Simulation summary

[rVV10] Hf3TiS5Se3 [Cm]: mean electron mass = 0.65 m_e
[r2SCAN] Mg-Y-Au compound MgYAu2 [P63/mmc], (10-10) slab, 4.0 Å film: surface energy = 1.40 J/m2
[rVV10] Br2Sr2Te [R-3m]: computed smallest direct gap = 2.739 eV
[r2SCAN] cobalt chromium telluride (CoCr2Te4) [C2/m], (1 1 0) slab, 11.2 Å film: work function = 4.99 eV
[HSE06] Ba-Ag-Cu compound Ba2AgCu [R3m], (11-20) slab, 6.9 Å film: computed band gap = 0.00 eV
[r2SCAN-L] Ti3Ga5 [Pmmm]: density of states within about 0.4 eV of the Fermi level = 0.510 states/eV per atom
[HSE06] ordered Ga0.6Al0.4As [I-4m2], substitutional Zn on the Ga site (Zn_Ga) (site 2 of 2), 1 in 9: computed widest gap near the Fermi level = 1.655 eV, computed gap between filled and empty levels = 0.000 eV; vs experiment: Ga0.6Al0.4As (alloy, F-43m): band gap = 1.92 eV (film, 296 K, band-edge photoluminescence peak energy, composition by AES)
[PBEsol] zirconium selenide (Zr3Se) [I-4]: density of states within about 0.4 eV of the Fermi level = 0.820 states/eV per atom